When gaseous Ru(acac)2(CO)⁻ (doublet, anion of: bis(acetylacetonato)(carbonyl)ruthenium) is calculated with ωB97X-D3(BJ), the maximum bond angle θ(O-Ru-O) is 173 deg.